At the HSE06+D3(BJ)//r2SCAN+rVV10 level, Pt_2 on unpassivated Ge(100) p(2×2) (buckled-dimer reconstruction) (lowest form found, including any reaction with the surface) (remark: the same calculation in r2SCAN+rVV10 missed its lab check; may include a change of the surface itself; an atom lies within the surface; it reacts with the surface, and a lower structure may well be missing) shows an energy gain per atom on clustering of isolated adatoms (positive if clustering is favorable) of 0.18 eV. At the r2SCAN+rVV10 level, the reaction O-H* + WF6 → O-WF5* + HF (first ligand exchange) on β-Si3N4(0001) (OH: 6.0/nm², NH: 6.0/nm²) (1.50 nm² cell) (remark: not checked against measurements; includes a rearrangement of the surface; other bonds change too) shows an energy change on reactant adsorption (adsorbed minus separated) of -0.69 eV. According to r2SCAN, Cu substituting for Al (Cu_Al) in alpha-alumina (R-3c, rhombohedral) (net spin 1 μB at charge -1 and 0 μB at charge -2) (remark: such values missed their lab check) has a PL FWHM (0 K, electron capture, initial charge -1) of 0.61 eV and a PL FWHM (0 K, hole capture, initial charge -2) of 0.59 eV. According to rev-vdW-DF2, the conversion of adsorbed MoCl5 and adsorbed SiCl3 into adsorbed MoCl4 and adsorbed SiCl4 on Si-terminated Mo5Si3(110) (remark: this method puts whole depositions too far uphill; a bond is so stretched that an adsorbate may be little more than its pieces) has a reaction energy with each species adsorbed separately of 0.49 eV. According to harmonic transition-state theory on rev-vdW-DF2, Al(CH3)3* → Al(CH3)2* + CH3* on (CH3)3CN-precovered Mo(110) (2.9 (CH3)3CN/nm²) (1.75 nm² cell) (remark: this method missed its lab check on clean surfaces' barriers; any barrier to entering the layer is left out; may be too fast, as any rise to the separated fragments isn't counted) has a log₁₀ of the reaction probability per gas-surface collision at 300 °C, without blocking by the layer of -2.4. According to r2SCAN, the vacancy-N pair (Va_As–N_As) in zinc blende gallium arsenide (net spin 0 μB at charge +1 and 1 μB at charge 0) (remark: one charge is never the lowest (negative U)) has a ΔQ in the one-dimensional configuration coordinate diagram (+1/0) of 4.85 amu^½ Å and a max. atomic displacement, +1/0 of 0.52 Å. At the rev-vdW-DF2 level, an ordered monolayer of the thiol C11H22S (R-SH → RS* + H*, R = undec-10-enyl, H* on a surface anion) on adsorbate-free GaN(10-10) (3.04 molecules per nm², 1 per cell) (remark: this kind of calculation missed its lab check) shows an adlayer thickness from the outermost atom of the uncoated surface to that of the adsorbates, disregarding hydrogen of 9.0 Å. According to rev-vdW-DF2//r2SCAN+rVV10, the etch step (*Si)3CF + H(g) → (*Si)2CHF + *Si• (H• breaking the C-Si back bond, from the C side) on SiC (4H polytype, (000-1) surface, each top C singly F-terminated) (0.98 nm² cell) (remark: not checked against measurements; on the hexagonally stacked one of this polytype's two terraces) has an energy change on adsorption of the intact reactant (negative if bound) of -0.04 eV, a relative energy of the product (separated reactants = 0) of -0.17 eV and a reaction energy from separated reactants to product at the most favorable site found of -0.53 eV. According to r2SCAN on HSE06 geometries, the O-Ti pair (O_i–Ti_Hf) in orthorhombic hafnium oxide (HfO2) (Pca21, orthorhombic) (charge +1, spin 1/2, about C1 symmetry, nucleus: Ti with 8 O at 1.91 to 2.70 Å, part of the defect, 2.16 Å from the atom with the most spin) (remark: this charge is never the stable one; the electron may be partly the host's own) has a Voronoi spin population of the atom of -0.013 electrons. According to LDA + Landauer transport, Mn on the Ni site at the (111) twin boundary in MnP-type NiSi (2.63 solute atoms per nm²) (remark: the same calculation in r2SCAN missed its lab check on pure metals' clean boundaries; what a magnetic solute adds depends strongly on the functional; may not be converged) has an impurity-induced excess boundary resistance (resistance × area) of 0.29 fΩ m², an area-normalized resistance of 1.73 fΩ m², a mean electron reflection probability of 51.9 % and a Landauer–Büttiker conductance per unit area of 0.2995 ×10¹⁵ S/m². At the one-shot HSE06 on r2SCAN+rVV10 orbitals and geometries level, a free-standing (-111) film of 6 cation layers cut from monoclinic (P21/c) Hf0.5Zr0.5O2 (Hf and Zr in alternate planes, bare, doped with 2 Ga for Hf and 1 O vacancy per 44 Å² cell, dopants in the second cation layer) (remark: not checked against measurements; includes a move of the O vacancy to the surface) shows an E_sol per Ga (β-Ga2O3 → monoclinic HfO2) of 1.013 eV per Ga. According to HSE06+D3(BJ), a Se vacancy with added 2 F near the interface of amorphous Al2O3 on monolayer WSe2 (1.6 Å into the monolayer WSe2 from interface 1) (remark: one site in one model; the passivant doesn't stay bonded at the defect; includes a wider rearrangement of the stack; this method missed its lab check) has a Fermi level at the -1/-3 charge-state crossover, relative to the monolayer WSe2 VBM of 1.53 eV.